Computed values

A-type La2O3, yttrium-for-lanthanum substitution next to a missing oxygen atom (YLa–VO), charge 0, on the O site with 6 La at 2.73 Å, atom: Y with 6 O at 2.22 to 2.80 Å, part of the defect by HSE06 ΔSCF on r²SCAN geometries (remark: such values missed their lab check, which had only other elements) -> Y 3d core-level shift with respect to Y_La in the 0 charge state -0.59 eV